First-principles data

According to LDA, rocksalt VO [Fm$\bar{3}$m] has a near-Fermi-level density of states (DOS, window half-width ≈ 0.4 eV) of 1.141 states/eV per atom.
According to HSE06@PBE, a (10$\bar{1}$0) surface slab of BaCl$_{2}$ (thickness ~14 Å, F replacing the outermost Cl atoms) has a valence band maximum below the vacuum level of 7.81 eV.
At the PBE level, the (110) surface plane of ZnBa$_{3}$P$_{2}$S [P4/mmm] (slab thickness = 13.2 Å) shows an electron affinity of 2.87 eV.
At the LDA level, the (0001) surface plane of hcp Ni (slab thickness = 12.1 Å) shows a magnetic moment of 0.61 μB/atom.
According to PBEsol, the (100) surface of TiNbO4 [Cmmm] (13.2 Å film) has an E$_{vac}$ − E$_{F}$ of 4.82 eV.
At the PBE+D4+U level, a 2D sheet of ZnHgCl$_{4}$ shows a valence band maximum below the vacuum level of 7.46 eV.
According to optB86b-vdW, the (111) surface plane of Cu3Au-type Pt$_{3}$Mn (slab thickness = 11.2 Å) has a magnetic moment of 1.10 μB/atom.
According to LDA, a substitutional carbon impurity at the nitrogen site (CN) in ZrCdN$_{2}$ [R$\bar{3}$m] (1 out of 14) (remark: doubtful: it includes the strain energy of another functional's geometry) has an energy of substitution of 3.91 eV.
At the PBEsol level, a substitutional antimony impurity at the silicon site (SbSi) (site 2 of 2) in GeSi$_{3}$O$_{8}$ [C2] (1 out of 6) (remark: doubtful) shows a relative change in volume per atom of 5.598 %.
At the r2SCAN level, a neutral tantalum vacancy (VTa) (site 1 of 2) in Ta$_{2}$ScYO$_{8}$ [P2] (supercell size: 24 atoms, reference: pure elements) shows a defect formation energy of 18.36 eV.
At the rev-vdW-DF2 level, a substitutional bismuth impurity at the molybdenum site (BiMo) in MoWTe$_{4}$ [P$\bar{3}$m1] (1 out of 6) (remark: doubtful) shows a c of 28.08 Å.
According to PBEsol, Sn substituting for In in zinc-blende InP [F-43m] (1 in 16) (remark: doubtful) has an energy of substitution of 1.10 eV.